DFT results

compound & space group & theory & result \\
\hline
Sn4InTe5 & Immm, #71 & r2SCAN+rVV10 & nearest-neighbour In–Te distance 3.14 Å; nearest-neighbour Sn–Te distance 3.14 Å \\
Y6Ag2N & P21/c & r²SCAN & DOS at the Fermi level 0.70 per eV per atom \\
InBi3Ag3Se8 & R-3m, #166 & r2SCAN+rVV10 & heat of formation -0.37 eV/atom \\
Bi5GaSr2 & I4mm, #107 & r2SCAN+rVV10 & unscreened free-electron (Drude) plasma energy 5.39 eV; minimum unscreened plasma energy over polarizations 4.25 eV; lowest plasmon energy ħω_pl 12.52 eV; Q_LSP (−ε′/ε″) at 633 nm 0.69; total solar absorptance of an opaque surface 28 %; daylight transmittance of a 10 nm film 22 % \\
Al4Au6Ca & P-6m2, #187 & r²SCAN & plasma frequency 5.53 eV; RMS Fermi velocity 7.90 ×10⁵ m/s; ρ0λ product 14.2 ×10⁻¹⁶ Ω m²; smallest principal plasma frequency 5.28 eV; maximum plasma frequency 6.00 eV; best-axis ρλ 12.6 ×10⁻¹⁶ Ω m² \\
Ru4Zr3Sc & R-3m, #166 & r²SCAN & absorption cross section per particle volume (C_abs/V) for a small sphere immersed in water, 400 to 700 nm 10 μm²/μm³; absorption cross section per particle volume (C_abs/V) for a small sphere immersed in water, 700 to 1350 nm 4.4 μm²/μm³ \\
ScCeNaCl6 & C2/c, #15 & r2SCAN+U & heat of formation -2.37 eV/atom \\
Zn4Mg2La & I4/mmm, #139 & r²SCAN & plasma frequency 4.15 eV; RMS Fermi velocity 5.77 ×10⁵ m/s; ρ0λ product 18.2 ×10⁻¹⁶ Ω m²; smallest principal plasma frequency 3.90 eV; maximum plasma frequency 4.62 eV; best-axis ρλ 15.4 ×10⁻¹⁶ Ω m² \\
Zr4CoRu3 & P4/mmm & r2SCAN with spin–orbit coupling & μ_orb of Co (spins ∥ c) 0.053 μ_B; m_orb(Co) for M ∥ a 0.053 μ_B \\
K2CaYbBi2 & P-4m2 & HSE & calculated VBM–CBM gap 1.30 eV \\
BiAu2Ca & Fm-3m, #225 & r²SCAN & heat of formation -0.51 eV/atom \\
Ag3K2FrSb2 & R-3m, #166 & r2SCAN+rVV10 & nearest-neighbour Ag–Sb distance 2.71 Å; nearest-neighbour K–Sb distance 3.60 Å; nearest-neighbour Fr–Sb distance 4.03 Å \\